[r2SCAN meta-GGA] CoPd6Cu3 in P21/m: NN Co–Pd separation = 2.55 Å, NN Pd–Cu separation = 2.56 Å, NN Pd–Pd separation = 2.69 Å
[r2SCAN+rVV10] tetragonal In2TeSe2 in I41md: shear modulus of elasticity = 11.5 GPa, Young's modulus E = 28.5 GPa, Poisson's ratio = 0.24, D_calc = 5.04 g/cm³, B = 18.0 GPa, A^U = 0.40
[r2SCAN+rVV10] K3PmY2Se6 in C2/m: electron DOS effective mass = 1.4 m₀, conduction-band effective DOS at 300 K = 4.1e+19 cm^-3, splitting between the lowest and second-lowest conduction bands = 0.36 eV, hole effective mass = 0.72 m₀, m*_DOS,h = 1.4 m₀, Nv at 300 K = 4e+19 cm^-3
[r2SCAN+rVV10 shifted to the HSE06 gap] monoclinic C21H15F2NO in P21: long-wavelength refractive index = 1.83, electronic part of the relative permittivity (εel) = 3.36, n at 589 nm = 1.90, double refraction at long wavelengths = 0.290, birefringence (λ = 589 nm) = 0.353, constringence = 15
[r2SCAN meta-GGA] monoclinic Y2Pd3Si2 in C2/m: (ρλ)_max (worst transport axis) = 40.3 ×10⁻¹⁶ Ω m²
[r2SCAN meta-GGA] rhombohedral Ta4Nb2Fe7 in R-3m: V/N = 14.4 A^3/atom
[r2SCAN meta-GGA] Sc4Zn3Si in R-3m: avg. Bader charge (Sc) = 1.42 e, avg. Bader charge (Zn) = -1.22 e, avg. Bader charge (Si) = -2.01 e
[r2SCAN meta-GGA] NiPd3Zn in C2/c: NN Ni–Pd separation = 2.59 Å, NN Pd–Zn separation = 2.60 Å
[r2SCAN+U] hexagonal RbCr3F9 in P6/mmm: net magnetic moment μ = 0.77 Bohr magnetons per atom
[r2SCAN+rVV10] monoclinic NiH3IO6·6H2O in Pc: electric field gradient Vzz at Ni = 1.69 ×10²¹ V/m², quadrupole asymmetry parameter for nickel = 0.93, magnitude of CQ(Ni) = 6.61 MHz, highest ν_NQR(Ni) = 3.75 MHz, electric field gradient Vzz at I = 17.0 ×10²¹ V/m², quadrupole asymmetry parameter for iodine = 0.71
[r2SCAN+rVV10 shifted to the HSE06 gap] monoclinic RbInSe2 (rubidium indium diselenide) in C2/c: calculated absorption onset relative to the band gap = 0.04 eV, direct absorption onset at α = 10 μm⁻¹ = 3.41 eV, optical absorption coefficient for vertical transitions at a wavelength of 589 nm = 0.00 per μm, photovoltaic efficiency limit of a 0.5 μm film from direct optical transitions = 9.4 %
[r2SCAN+rVV10] triclinic C7H5NdO7S in P-1: electron band mass = 11.00 m₀